Relaxed structures from a DFT study of As on Si's site next to S on Si's site in Si (Fd-3m)

They can include metastable forms and reference structures, such as a clean host or a free molecule. Learned potentials proposed many of the starting structures, and made any amorphous part.

A periodic cell (AsSSi254, net moment 1 μB), relaxed in r2SCAN:
256
Lattice="-10.8885 10.8885 10.8885 10.8885 -10.8885 10.8885 10.8885 10.8885 -10.8885" pbc="T T T"
Si 9.525 9.532 -9.522
Si 10.901 8.2 -8.154
Si 8.16 10.892 -8.162
Si 9.538 6.817 -6.805
Si 6.803 9.525 -6.803
Si 9.505 12.262 -6.793
Si 5.443 5.438 -5.437
Si 10.889 5.447 -5.445
Si 8.165 8.165 -5.441
Si 10.845 10.913 -5.401
Si 8.15 13.619 -5.435
Si 4.084 4.07 -4.072
Si 9.526 4.084 -4.082
Si 14.972 4.094 -4.096
Si 6.804 6.801 -4.08
Si 12.249 6.817 -4.095
Si 4.08 9.525 -4.081
Si 9.505 9.526 -4.061
Si 6.798 12.244 -4.08
Si 5.439 2.699 -2.699
Si 10.886 2.725 -2.719
Si 16.332 2.729 -2.728
Si 2.721 5.435 -2.714
Si 8.161 5.438 -2.717
Si 13.61 5.452 -2.731
Si 5.441 8.163 -2.72
Si 10.885 8.165 -2.721
Si 8.151 10.886 -2.707
Si 5.439 13.602 -2.724
Si 9.525 1.359 -1.361
Si 14.972 1.367 -1.364
Si 6.798 4.074 -1.354
Si 12.249 4.089 -1.366
Si 4.08 6.802 -1.359
Si 9.524 6.801 -1.36
Si 6.795 9.524 -1.351
Si 12.247 9.525 -1.359
Si 4.079 12.246 -1.359
Si 9.524 12.244 -1.355
Si 1.362 14.973 -1.36
Si 6.81 14.957 -1.367
Si 4.102 17.629 -1.425
Si 4.062 1.337 -1.333
Si 1.361 4.071 -1.349
Si 2.728 18.955 -0.099
Si 0.013 0.012 0.034
Si 10.889 0.003 0.001
Si 16.331 0.002 -0.002
Si 2.709 2.708 0.034
Si 8.143 2.699 0.005
Si 13.608 2.725 -0.004
Si 5.44 5.442 0.003
Si 10.881 5.438 0.001
Si 2.719 8.167 -0.002
Si 8.164 8.163 0.003
Si 13.607 8.164 0.001
Si 5.439 10.888 0.005
Si 10.888 10.884 0.003
Si 2.719 13.609 0.001
Si 8.168 13.602 0.004
Si 5.453 16.315 -0.009
Si 0.022 16.355 0.005
Si 14.973 -1.361 1.362
Si 6.777 1.338 1.382
Si 1.312 1.409 1.422
Si 12.249 1.363 1.361
Si 17.691 1.363 1.359
Si 4.078 4.085 1.366
Si 9.516 4.071 1.36
Si 14.969 4.085 1.359
Si 1.358 6.807 1.359
Si 6.803 6.802 1.363
Si 12.243 6.801 1.36
Si 4.082 9.525 1.362
Si 9.525 9.525 1.364
Si 1.358 12.249 1.361
Si 6.803 12.246 1.365
Si -1.349 14.982 1.36
Si 4.084 14.967 1.359
Si 1.383 17.721 1.382
Si 10.889 -2.722 2.725
Si 16.331 -2.725 2.725
As 2.712 0.009 2.732
Si 8.171 0.001 2.723
Si 13.608 -0.004 2.718
Si 5.41 2.708 2.735
Si 10.886 2.722 2.722
Si 16.329 2.721 2.719
Si -0.044 2.765 2.748
Si 2.717 5.449 2.726
Si 8.158 5.435 2.723
Si 13.607 5.444 2.721
Si 0 8.169 2.719
Si 5.446 8.167 2.725
Si 10.884 8.162 2.724
Si -2.723 10.891 2.721
Si 2.725 10.89 2.718
Si 8.165 10.887 2.726
Si -0.001 13.612 2.722
Si 5.443 13.609 2.725
Si -2.714 16.34 2.723
Si 2.72 16.327 2.723
Si 4.062 -4.055 4.06
Si 9.525 -4.083 4.082
Si 14.972 -4.087 4.089
Si 12.249 -1.362 4.086
Si 1.312 -1.3 4.131
Si 6.776 -1.341 4.06
Si 4.022 1.409 4.131
Si 9.528 1.363 4.085
Si 14.97 1.352 4.075
Si 1.348 4.104 4.096
Si 6.793 4.071 4.083
Si 12.246 4.084 4.083
Si 17.687 4.086 4.078
Si -1.365 6.811 4.078
Si 4.085 6.807 4.085
Si 9.521 6.799 4.083
Si 14.967 6.807 4.081
Si 1.369 9.528 4.075
Si 6.808 9.526 4.089
Si 12.246 9.526 4.083
Si 4.083 12.249 4.086
Si 9.526 12.249 4.086
Si -1.363 12.252 4.083
Si -4.078 14.977 4.083
Si 1.358 14.97 4.085
Si 5.439 -5.422 5.422
Si 10.886 -5.442 5.447
Si 2.709 -2.689 5.431
Si 8.143 -2.718 5.422
Si 13.608 -2.726 5.448
Si 5.41 0.012 5.431
Si 10.886 0 5.445
Si 16.329 -0.004 5.444
Si 8.162 2.721 5.444
Si 13.606 2.707 5.429
Si 5.444 5.445 5.448
Si 10.885 5.446 5.446
Si 16.328 5.442 5.437
Si -2.721 8.17 5.437
Si 2.725 8.169 5.444
Si 13.607 8.166 5.443
Si -5.445 10.891 5.443
Si 0.014 10.892 5.429
Si 5.447 10.89 5.448
Si -2.725 13.613 5.446
Si 2.721 13.612 5.445
Si 2.696 2.765 5.488
Si -0.01 5.46 5.453
Si 8.172 8.167 5.452
Si 9.526 -6.805 6.807
Si 6.798 -4.077 6.797
Si 12.249 -4.089 6.811
Si 4.078 -1.357 6.808
Si 9.516 -1.363 6.793
Si 1.348 1.373 6.827
Si 6.793 1.36 6.794
Si 12.246 1.36 6.807
Si -1.365 4.086 6.809
Si 4.084 4.105 6.828
Si 9.525 4.084 6.807
Si 14.974 4.057 6.78
Si -4.078 6.799 6.792
Si 1.365 6.811 6.809
Si 6.808 6.806 6.808
Si 12.251 6.805 6.807
Si -1.336 9.524 6.78
Si 4.085 9.529 6.807
Si 9.539 9.526 6.816
Si -4.084 12.247 6.807
Si 6.81 12.249 6.811
Si 1.361 12.252 6.807
Si 13.607 5.406 8.129
Si -5.436 8.157 8.149
Si -2.685 10.891 8.129
Si 10.888 -8.167 8.17
Si 8.161 -5.44 8.161
Si 5.44 -2.719 8.165
Si 10.88 -2.722 8.16
Si 2.717 0.004 8.172
Si 8.158 0 8.158
Si 13.607 -0.002 8.167
Si -0.009 2.731 8.182
Si 5.444 2.725 8.168
Si 10.885 2.724 8.169
Si -2.724 5.445 8.168
Si 8.172 5.449 8.171
Si 2.723 5.459 8.181
Si 0.007 8.17 8.165
Si 5.446 8.168 8.168
Si 10.91 8.171 8.189
Si 2.723 10.891 8.167
Si 8.175 10.888 8.175
Si 9.538 -9.528 9.54
Si 6.804 -6.803 9.524
Si 4.08 -4.082 9.525
Si 9.524 -4.083 9.524
Si 6.803 -1.359 9.525
Si 12.243 -1.362 9.524
Si 4.085 1.362 9.529
Si 9.521 1.36 9.522
Si 1.365 4.086 9.534
Si 6.808 4.086 9.529
Si -1.348 6.799 9.522
Si 4.086 6.815 9.537
Si 9.535 6.812 9.535
Si -4.019 9.507 9.463
Si 1.363 9.531 9.53
Si 6.807 9.529 9.529
Si -9.505 9.548 9.556
Si -5.346 10.881 10.79
Si 8.165 -8.164 10.888
Si 5.441 -5.443 10.886
Si 10.885 -5.444 10.888
Si 8.164 -2.72 10.886
Si 5.446 0.002 10.89
Si 10.884 0.001 10.885
Si 2.725 2.721 10.892
Si 8.172 2.729 10.889
Si 0.007 5.442 10.893
Si 5.446 5.446 10.891
Si -2.705 8.157 10.879
Si 2.722 8.171 10.894
Si 8.167 8.169 10.892
S -6.38 9.101 11.824
Si 9.505 -6.784 12.249
Si 6.795 -4.074 12.246
Si 4.082 -1.361 12.248
Si 9.525 -1.359 12.248
Si 6.808 1.367 12.249
Si -1.336 4.057 12.247
Si -4.019 6.74 12.23
Si -1.358 9.525 12.248
Si 1.369 1.352 12.25
Si 4.085 4.085 12.252
Si 1.363 6.807 12.254
Si 6.807 6.807 12.252
Si 8.151 -5.43 13.609
Si 5.439 -2.718 13.61
Si 2.725 -0.004 13.612
Si 0.015 2.707 13.615
Si 5.447 2.725 13.612
Si -2.685 5.406 13.613
Si 2.723 5.444 13.614
Si -5.346 8.068 13.603
Si 6.803 -1.357 14.969
Si 4.083 1.363 14.972
Si -4.084 4.084 14.97
Si 1.361 4.084 14.975
Si -0.001 0 16.335
Si -2.725 2.724 16.336
Si 2.721 2.722 16.335
Si 4.084 -1.363 17.69
Si 1.358 1.363 17.692
Si 2.72 0.001 19.05
